Calculated properties

compound & symmetry & theory & heat of formation [eV atom⁻¹] \\
\hline
monoclinic Sb$_4$As$_2$TeS$_3$ & Cm & r2SCAN+D3(BJ) & -0.2 \\